When orthorhombic MgSiN2 [Pna21] (element: Si) is calculated with r²SCAN-L, the mean ²⁹Si NMR shielding is 360 ppm and the spread of ²⁹Si σ_iso over crystallographic sites is 0 ppm.